Calculated properties

When ordered PbHgSe<sub>1.5</sub>Te<sub>0.5</sub> (R3m) is calculated with PET-OMAD-S (machine-learned potential), the formation energy is -0.19 eV/atom.
We ran DFT-r2SCAN on CuCd (P-6m2) and found that its formation energy is 0.14 eV/atom.
We ran MS1 on ZnPb<sub>3</sub>STe<sub>3</sub> (Amm2) and found that its volume per atom is 32.0 Å³/atom.
When CoCuAl (P4/nmm) is calculated with SevenNet-0 (machine-learned potential), the bulk modulus B<sub>0</sub> is 134 GPa.
We ran mTASK on BaPdO3 (R-3) and found that its directionally averaged hole effective mass (harmonic mean) is 2.853 m0.
We ran DFT-PBEsol on Zn<sub>3</sub>BeTe<sub>3</sub>S (Cm) and found that its directionally averaged hole effective mass (harmonic mean) is 0.257 m0, its isotropic shear modulus μ (Hill approximation) is 29.97 GPa, its Young's modulus E in the Hill approximation is 76.77 GPa, its maximum zone-centre vibrational frequency of the computational cell is 502.0 cm⁻¹, its energy of mixing ΔE<sub>mix</sub> (reference states: BeZn<sub>3</sub>Te<sub>4</sub> and BeZn<sub>3</sub>S<sub>4</sub>, both in space group I-42m) is 30.45 meV/atom and its ν<sub>H</sub> is 0.281.
When Nb3Ge5As (C2) is calculated with PET-OMat-S (machine-learned potential) (remark: without LO-TO splitting), the highest Γ-point phonon frequency is 249 cm⁻¹.
When SnZrS<sub>2</sub>Se<sub>2</sub> (Pm) is calculated with r2SCAN+rVV10, the formation energy is -1.06 eV/atom.